We ran r2SCAN+D3(BJ) on PdNO2F6 (space group Cmmm) (at a pressure of 1.5 GPa) (remark: without LO-TO splitting) and found that its highest zone-center phonon is 2448 cm⁻¹.
When PtNa2I6 (space group R-3) is calculated with rVV10, the volume is 35.0 Å³ per atom.
When chalcopyrite ZnSiP2 (space group I-42d) is calculated with HSE12s, the calculated smallest direct gap is 1.988 eV. In experiments on ZnSiP2 (I-42d), the smallest direct gap is 2.98 eV (chalcopyrite, A transition, pseudodirect material).
When Zn6STe5 (space group C222) is calculated with PET-OMAD-S (machine-learned potential), the lowest optical phonon at the zone centre (negative if imaginary) is 51.07 cm⁻¹, the mean lattice thermal conductivity at 300 K is 8.461 W/(m K) and the mean lattice thermal conductivity at 300 K with a single isotope of each element is 8.708 W/(m K).
When VHf2S3Te3 (space group P3m1) (at the lattice parameters of Hf2NbS3Te3) is calculated with LDA, the calculated band gap is 0.00 eV.
When YGaP2 (space group P-4m2) is calculated with PBEsol, the lowest optical phonon at the zone centre (negative if imaginary) is 61.34 cm⁻¹.
When CuC4N2H4Cl2 (space group C2/m) (at 6 GPa) is calculated with vdW-DF, the largest spin moment on one atom is 0.490 μB.
When AsSeCl (space group P3m1) ((0001) biaxial strain, ε = -1.5%) is calculated with EV93, the calculated band gap is 1.50 eV.
When In2GeTe4 (space group C2/m) is calculated with MACE-MPA-0 (machine-learned potential) (remark: without LO-TO splitting), the highest zone-center phonon is 137 cm⁻¹.
When SnMg2GeP4 (space group I-4) is calculated with LDA (remark: doubtful), the electron effective mass is 0.48 electron masses.
We ran LDA on TiZrSe2Te2 (space group P2/m) and found that its volume is 23.8 Å³ per atom.
We ran r2SCAN on HfSc2MgO6 (space group R3) and found that its density is 5.575 g/cm³, its mean distance to the nearest neighbour is 2.048 Å, its lattice constant a is 5.311 Å, its lattice constant c is 14.22 Å and its mean distance from the Hf site to its 6 nearest neighbours is 2.095 Å.